formula & space group & method & remark & result \\
\hline
HfCuGa & P63/mmc & DFT-PBEsol & - & energy of formation -0.4 eV/atom \\
BaSiP2 & C2/c & DFT-r2SCAN & - & density 3.80 g/cm³; energy above competing phases -16 meV/atom; cohesive energy 4.25 eV/atom \\
MgNbO4 & P-1 & r2SCAN+rVV10 & - & volume 12 Å³/atom \\
AgZn2GaO4 & Pmn21 & DFT-r2SCAN & - & density 6.11 g/cm³; energy above competing phases 61 meV/atom; cohesive energy 3.97 eV/atom \\
TmMn2O5 & Pbam & r2SCAN+U & 4f moments left out & largest atomic moment 3.27 μB; magnetisation 0.00 T; lead of parallel spins over the best other order -8 meV per magnetic atom \\
AgAlGeSe4(101) & I-4 & DFT-r2SCAN & - & surface energy 0.5 J/m2 \\
YAg3P2S8 & C2/c & r2SCAN+rVV10 & - & energy of formation -0.7 eV/atom \\
Cu9SbAs2S12 & I-42m & DFT-HSE06 & - & net moment 0.0 μB/atom \\